Crystal & Space group & Case & experiment & Method & Remark & Enthalpy of formation [eV per atom] \\
\hline
ordered Ga$_{0.4}$Al$_{0.6}$As$_{0.4}$P$_{0.6}$ & Cm & - & - & PET-OMAD-S (machine-learned potential) & - & -0.45 \\
LiAgBi$_{2}$I$_{8}$ & C2/m & - & - & r2SCAN & - & -0.78 \\
ordered In$_{0.6}$Al$_{0.4}$P$_{0.4}$As$_{0.6}$ & R3m & - & - & r2SCAN & - & -0.48 \\
NaGaSi2O6 & C2/c & - & - & PBE & - & -2.43 \\
Ag5PS4 & Cmc21 & - & - & SevenNet-0 (machine-learned potential) & - & -0.08 \\
Si$_{5}$C & I$\bar{4}$m2 & - & - & r2SCAN & - & 0.23 \\
ZrSeTe & P3m1 & 2D sheet, layer number N = 1 & - & PET-MAD-S 1.6 (machine-learned potential) & doubtful: it includes the strain energy of another functional's geometry & -1.30 \\
TaWMoAsP$_{2}$ & Cm & - & - & r2SCAN & doubtful: it includes the strain energy of another functional's geometry & -0.54 \\
ordered LiIn$_{0.75}$Ga$_{0.25}$Se$_{2}$ & R3m & - & - & PBE & - & -0.81 \\
TaNbW2O8 & Cmm2 & - & - & PBEsol & - & -2.33 \\
Ag$_{3}$InBi$_{2}$O$_{6}$ & C2/m & - & - & PBEsol & - & -0.85 \\
CaGe2 & P63mc & - & - & PBE & doubtful: it includes the strain energy of another functional's geometry & -0.47 \\
Ti$_{2}$Sn$_{3}$Se$_{10}$ & C2/m & - & - & PBE+D3(BJ) & - & -0.61 \\
In$_{3}$PAsSb & P3m1 & - & - & SevenNet-0 (machine-learned potential) & - & -0.16 \\
ordered Sn$_{0.75}$Ge$_{0.25}$Te & R3m & - & - & PBEsol & - & -0.22 \\
ordered Hf$_{0.5}$Ti$_{0.5}$N & P4/mmm & - & - & PBE & doubtful: it includes the strain energy of another functional's geometry & -1.69 \\
Ga$_{7}$AsP$_{3}$Sb$_{3}$ & R3 & - & - & PET-OMAD-S (machine-learned potential) & - & -0.24 \\
CdTeMoO6 & P-421m & sheet, 1 layer & - & rev-vdW-DF2 & - & -1.62 \\
cubic Na$_{3}$Bi & - & - & Na3Bi (P63/mmc): formation enthalpy = -190.5 kJ/mol & r2SCAN & doubtful: it includes the strain energy of another functional's geometry & -0.50 \\
AlInO$_{3}$ & R3c & - & - & PBE & - & -2.23 \\
Co2Ni2SiGe & Pm & - & - & RPBE & doubtful: it includes the strain energy of another functional's geometry & -0.32 \\
GaAl$_{5}$As$_{5}$P & Pmm2 & - & - & PET-OMat-S (machine-learned potential) & - & -0.48 \\
ordered Rb$_{0.5}$K$_{0.5}$Sn$_{4}$P$_{3}$O$_{12}$ & R3 & - & - & MACE-MPA-0 (machine-learned potential) & - & -2.11 \\
ordered MoSe$_{1.5}$Te$_{0.5}$ & Pmm2 & - & - & SevenNet-l3i5+D3(BJ) (machine-learned potential) & - & -0.58 \\